Calculated properties

Crystal, Symmetry, Case, Theory, Result
monoclinic ZrO2, P21/c, "interstitial N, charge +2, C1 symmetry", PBEsol at r2SCAN's lattice, mean N–O distance (defect N to 2 O neighbours) 1.365 Å
monoclinic HfO2, #14, "complex of substitutional Zr on the Hf site and the N interstitial, charge state +1, C1 symmetry", r²SCAN, mean N–O distance (defect N to 2 O neighbours) 1.485 Å; net integrated spin magnetization 0 Bohr magnetons